DFT results

compound  system  method  remark  C_Q(¹⁷O) [MHz]
amorphous InGaZnO4 (cooled at 3 K/ps)  O atom (bonded to 2 In, 1 Ga and 1 Zn; 2.60 Å from the defect) at interstitial H (charge +1; as a hydroxyl; nearest metals Zn at 2.3 Å, In at 2.7 Å, In at 2.7 Å, In at 2.8 Å and Zn at 3.0 Å)  HSE06 on r²SCAN geometries  such values missed their lab check; a learned potential made the glass  -2.97